First-principles data

## ZnSe:P (F-43m, N_P = 6.9×10²⁰ cm⁻³, 3.12% of Se sites), periodic neutral impurities, r2SCAN lattice of the undoped host, spin-orbit coupling neglected
HSE06 on r2SCAN geometries results
remark: not checked against measurements
shift on doping of the lowest level into which the valence band edge splits: -0.481 eV
spectral weight of the lowest level into which the valence band edge splits: 9 %
shift on doping of the second-lowest level into which the valence band edge splits: 0.154 eV
spectral weight of the second-lowest level into which the valence band edge splits: 89 %

## diamond (Fd-3m) with Ge on 1.56% of the C sites (2.8×10²¹ cm⁻³), periodic array of neutral dopants, at the undoped r2SCAN lattice, no spin-orbit coupling
DFT (r2SCAN) results
remark: not checked against measurements
shift on doping of the lowest level into which the valence band edge splits: -1.711 eV
spectral weight of the lowest level into which the valence band edge splits: 8 %
shift on doping of the second-lowest level into which the valence band edge splits: 0.208 eV
spectral weight of the second-lowest level into which the valence band edge splits: 89 %

## GaAs:Hg (F-43m, N_Hg = 3.4×10²⁰ cm⁻³, 1.56% of Ga sites), periodic neutral impurities, r2SCAN lattice of the undoped host, spin-orbit coupling neglected
DFT (r2SCAN) results
remark: not checked against measurements
shift on doping of the lowest level into which the valence band edge splits: -0.355 eV
spectral weight of the lowest level into which the valence band edge splits: 14 %
shift on doping of the second-lowest level into which the valence band edge splits: 0.104 eV
spectral weight of the second-lowest level into which the valence band edge splits: 85 %

## BN in the cubic F-43m structure with 3.12% of the B atoms replaced by C (2.7×10²¹ cm⁻³), neutral dopants in a periodic supercell, lattice constants fixed at the undoped r2SCAN values, 3m site symmetry, without SOC
DFT (r2SCAN) results
remark: not checked against measurements
shift on doping of the lowest level into which the valence band edge splits (minority spin): -0.913 eV
spectral weight of the lowest level into which the valence band edge splits (minority spin): 9 %
shift on doping of the second-lowest level into which the valence band edge splits (minority spin): -0.066 eV
spectral weight of the second-lowest level into which the valence band edge splits (minority spin): 65 %
shift on doping of the third-lowest level into which the valence band edge splits (minority spin): 0.488 eV
spectral weight of the third-lowest level into which the valence band edge splits (minority spin): 23 %

## I-doped SnO2 (P42/mnm, 2.08% of O sites substituted, 1.1×10²¹ cm⁻³), neutral dopants in periodic images, cell of undoped host at r2SCAN, Cs, no SOC
TASK on r2SCAN geometries results
remark: not checked against measurements; another form is close in energy, and other methods may prefer it
shift on doping of the lowest level into which the valence band edge splits: -0.135 eV
spectral weight of the lowest level into which the valence band edge splits: 65 %
shift on doping of the second-lowest level into which the valence band edge splits: 0.103 eV
spectral weight of the second-lowest level into which the valence band edge splits: 11 %
shift on doping of the third-lowest level into which the valence band edge splits: 0.301 eV
spectral weight of the third-lowest level into which the valence band edge splits: 11 %

## In2O3 (space group Ia-3) with 6.25% of the In atoms replaced by Ce (1.9×10²¹ cm⁻³), uncharged dopants in a regular array, each next to 6 oxygen atoms, r2SCAN lattice as before doping, point symmetry 2 at the dopant, SOC ignored
TASK on r2SCAN geometries results
remark: not checked against measurements; another form is close in energy, and other methods may prefer it; dopant states pin the Fermi level, so the carrier count is an estimate
shift on doping of the lowest level into which the valence band edge splits (minority spin): -0.168 eV
spectral weight of the lowest level into which the valence band edge splits (minority spin): 17 %
shift on doping of the second-lowest level into which the valence band edge splits (minority spin): -0.051 eV
spectral weight of the second-lowest level into which the valence band edge splits (minority spin): 76 %

## Ce-doped α-Ga2O3 (R-3c) with 3.12% of the Ga sites substituted (1.3×10²¹ cm⁻³), periodic neutral impurities, r2SCAN lattice of the undoped host, spin-orbit coupling neglected
LAK on r2SCAN geometries results
remark: not checked against measurements; dopant states pin the Fermi level, so the carrier count is an estimate; the valence band edge is ill-defined
shift on doping of the lowest level into which the valence band edge splits (majority spin): -0.049 eV
spectral weight of the lowest level into which the valence band edge splits (majority spin): 34 %
shift on doping of the second-lowest level into which the valence band edge splits (majority spin): 0.006 eV
spectral weight of the second-lowest level into which the valence band edge splits (majority spin): 51 %

## 4H polytype of SiC (P6₃mc) with beryllium substituted for 2.78% of its silicon atoms (1.3×10²¹ dopants per cm³), neutral dopants periodically arranged on hexagonal sites (4 C neighbors, symmetry 3m), undoped lattice constants from r2SCAN, SOC omitted
DFT (r2SCAN) results
remark: not checked against measurements; another form is close in energy, and other methods may prefer it
shift on doping of the lowest level into which the valence band edge splits (minority spin): -0.232 eV
spectral weight of the lowest level into which the valence band edge splits (minority spin): 41 %
shift on doping of the second-lowest level into which the valence band edge splits (minority spin): 0.376 eV
spectral weight of the second-lowest level into which the valence band edge splits (minority spin): 58 %

## 3C polytype of SiC (F-43m) in which cadmium substitutes for 1.56% of the silicon atoms (7.6×10²⁰ dopants per cm³), periodic neutral impurities, r2SCAN lattice of the undoped host, spin-orbit coupling neglected
TASK on r2SCAN geometries results
remark: not checked against measurements; the valence band edge is ill-defined
shift on doping of the lowest level into which the valence band edge splits (majority spin): -0.165 eV
spectral weight of the lowest level into which the valence band edge splits (majority spin): 62 %
shift on doping of the second-lowest level into which the valence band edge splits (majority spin): 0.274 eV
spectral weight of the second-lowest level into which the valence band edge splits (majority spin): 34 %

## 4H-SiC (P63mc) with Be on 1.56% of the C sites (7.6×10²⁰ cm⁻³), periodic array of neutral dopants, site beside 4 Si (quasi-cubic), at the undoped r2SCAN lattice, site symmetry 3m, no spin-orbit coupling
HSE06 on r2SCAN geometries results
remark: not checked against measurements; another form is close in energy, and other methods may prefer it; the valence band edge is ill-defined
shift on doping of the lowest level into which the valence band edge splits (majority spin): -0.136 eV
spectral weight of the lowest level into which the valence band edge splits (majority spin): 71 %
shift on doping of the second-lowest level into which the valence band edge splits (majority spin): 0.622 eV
spectral weight of the second-lowest level into which the valence band edge splits (majority spin): 26 %

## CdTe:Sb (F-43m, N_Sb = 2.3×10²⁰ cm⁻³, 1.56% of Te sites), periodic dopant array, charge state q = 0, cell fixed to the undoped r2SCAN+rVV10 lattice, no SOC
DFT (r2SCAN) results
remark: not checked against measurements; its carriers are neither clearly free nor bound; the valence band edge is ill-defined
shift on doping of the lowest level into which the valence band edge splits: -0.168 eV
spectral weight of the lowest level into which the valence band edge splits: 26 %
shift on doping of the second-lowest level into which the valence band edge splits: 0.111 eV
spectral weight of the second-lowest level into which the valence band edge splits: 73 %

## Si (Fd-3m) with V on 3.12% of the Si sites (1.5×10²¹ cm⁻³), periodic array of neutral dopants, at the undoped r2SCAN lattice, no spin-orbit coupling
DFT (r2SCAN) results
remark: not checked against measurements; its carriers are neither clearly free nor bound; the valence band edge is ill-defined
shift on doping of the lowest level into which the valence band edge splits (minority spin): -0.689 eV
spectral weight of the lowest level into which the valence band edge splits (minority spin): 15 %
shift on doping of the second-lowest level into which the valence band edge splits (minority spin): 0.069 eV
spectral weight of the second-lowest level into which the valence band edge splits (minority spin): 73 %

## zinc-blende SiC (3C, F-43m) with 6.25% Pb substitution on the Si sublattice (3.0×10²¹ dopants/cm³), periodic neutral impurities, r2SCAN lattice of the undoped host, spin-orbit coupling neglected
LAK on r2SCAN geometries results
remark: not checked against measurements
shift on doping of the lowest level into which the valence band edge splits: -0.804 eV
spectral weight of the lowest level into which the valence band edge splits: 13 %
shift on doping of the second-lowest level into which the valence band edge splits: 0.085 eV
spectral weight of the second-lowest level into which the valence band edge splits: 79 %

## 4H polytype of SiC (P6₃mc) with vanadium substituted for 6.25% of its silicon atoms (3.0×10²¹ dopants per cm³), periodic array of neutral dopants, site beside 4 C (quasi-cubic), at the undoped r2SCAN lattice, no spin-orbit coupling
TASK on r2SCAN geometries results
remark: not checked against measurements
shift on doping of the lowest level into which the valence band edge splits (majority spin): -1.586 eV
spectral weight of the lowest level into which the valence band edge splits (majority spin): 7 %
shift on doping of the second-lowest level into which the valence band edge splits (majority spin): -0.146 eV
spectral weight of the second-lowest level into which the valence band edge splits (majority spin): 83 %

## MgZnO2 (Pmc21) with Ce on 12.5% of the Zn sites (2.6×10²¹ cm⁻³), ordered alloy, periodic array of neutral dopants, at the undoped r2SCAN lattice, no spin-orbit coupling
DFT (r2SCAN) results
remark: not checked against measurements; dopant states pin the Fermi level, so the carrier count is an estimate
shift on doping of the lowest level into which the valence band edge splits (majority spin): -0.478 eV
spectral weight of the lowest level into which the valence band edge splits (majority spin): 8 %
shift on doping of the second-lowest level into which the valence band edge splits (majority spin): -0.097 eV
spectral weight of the second-lowest level into which the valence band edge splits (majority spin): 77 %

## GaAlAs2 (P-4m2) with Cd on 12.5% of the Ga sites (1.4×10²¹ cm⁻³), ordered alloy, periodic array of neutral dopants, at the undoped r2SCAN lattice, no spin-orbit coupling
DFT (r2SCAN) results
remark: not checked against measurements
shift on doping of the lowest level into which the valence band edge splits: -0.646 eV
spectral weight of the lowest level into which the valence band edge splits: 9 %
shift on doping of the second-lowest level into which the valence band edge splits: 0.172 eV
spectral weight of the second-lowest level into which the valence band edge splits: 89 %